First-principles data

Si5 Sn1 in Imm2, no. 44 was studied in r2SCAN meta-GGA, where its volumetric mass density equals 3.23 g/cm^3, its E_compound − E_competing phases equals 75 meV per atom and its cohesive energy of the solid equals 4.36 eV per atom.

Within r2SCAN meta-GGA, SrTe in P63/mmc is found to have an E_f of -1.98 eV per atom.